Simulation summary

Formula, Symmetry, Functional, Remark, Result
Y2CuAgO4, P-6m2, DFT-r2SCAN, -, modulus of rigidity (Hill average) 33.02 GPa; E_Hill 90.80 GPa; elastic modulus C11 183.6 GPa; elastic modulus C12 65.52 GPa; elastic modulus C13 84.92 GPa
HfVSi, P4/nmm, SevenNet-0 (machine-learned potential), -, modulus of rigidity (Hill average) 36.28 GPa; E_Hill 101.3 GPa; elastic modulus C11 165.6 GPa; elastic modulus C12 155.8 GPa; elastic modulus C13 146.8 GPa; elastic modulus C33 272.1 GPa
SrNiPdSi, P63mc, PET-OMat-S (machine-learned potential), -, modulus of rigidity (Hill average) 24.53 GPa; E_Hill 65.78 GPa; energy per atom referenced to the R3m structure -0.76 meV atom⁻¹; Poisson's ratio νH in the Hill approximation 0.341; longitudinal wave velocity of the polycrystalline aggregate 4.176 km s⁻¹; S-wave velocity of the polycrystalline material 2.053 km s⁻¹
CuTlTe2, P-4m2, MACE-MPA-0 (machine-learned potential), -, modulus of rigidity (Hill average) 10.48 GPa; E_Hill 28.72 GPa; elastic modulus C11 55.36 GPa; elastic modulus C12 22.78 GPa; elastic modulus C13 32.14 GPa; elastic modulus C33 48.64 GPa
Y4Ru2NiGa, R-3m, SevenNet-0 (machine-learned potential), -, modulus of rigidity (Hill average) 25.75 GPa; E_Hill 70.35 GPa; elastic modulus C11 118.8 GPa; elastic modulus C12 73.43 GPa; elastic modulus C13 68.84 GPa; elastic modulus C33 128.3 GPa
Cu3BiSe4, P-43m, MACE-MPA-0 (machine-learned potential), -, modulus of rigidity (Hill average) 11.11 GPa; E_Hill 31.02 GPa; elastic modulus C11 60.85 GPa; elastic modulus C12 43.84 GPa; elastic modulus C44 13.29 GPa; Poisson's ratio νH in the Hill approximation 0.396
MnCu2, Immm, PET-OMat-S (machine-learned potential), doubtful: it relaxed to a cell whose proportions differ from the given one's by over 8%, modulus of rigidity (Hill average) 38.70 GPa; E_Hill 105.3 GPa; Poisson's ratio νH in the Hill approximation 0.360; longitudinal wave velocity of the polycrystalline aggregate 4.713 km s⁻¹; S-wave velocity of the polycrystalline material 2.203 km s⁻¹; elastic-constant Debye temperature TD 317.1 K
La5Bi4As, Immm, SevenNet-0 (machine-learned potential), -, modulus of rigidity (Hill average) 19.65 GPa; E_Hill 52.15 GPa; Poisson's ratio νH in the Hill approximation 0.327; longitudinal wave velocity of the polycrystalline aggregate 3.188 km s⁻¹; S-wave velocity of the polycrystalline material 1.615 km s⁻¹; elastic-constant Debye temperature TD 164.2 K